DD-RSH-CAM predicts that an O-site vacancy in BaSbO2Cl in Cmcm, orthorhombic has a (2+/0) thermodynamic transition level above the valence band edge of 2.37 eV, a (2+/0) thermodynamic transition level below the conduction band edge of 2.71 eV, a (0/-) thermodynamic transition level above the valence band edge of 4.00 eV, a (0/-) thermodynamic transition level below the conduction band edge of 1.08 eV, a (-/2-) thermodynamic transition level above the valence band edge of 4.50 eV and a (-/2-) thermodynamic transition level below the conduction band edge of 0.58 eV.
DFT (r2SCAN) gives a disordered solid solution of VxNi1−xB (x = 0.5) in Cmcm, orthorhombic an E_f of -0.48 eV atom⁻¹.
r2SCAN+rVV10 predicts that the (101) surface of K2SnBr6 in P4/mnc (ending in Br over KBr, from the bulk band edges) has a valence band maximum below the vacuum level of 6.77 eV.
r2SCAN with HSE06 band edges gives Ge vacancy in orthorhombic ZnGeN2 in Pna21 (remark: further charges may be stable) a number of unpaired electrons per defect of charge -3 of 1.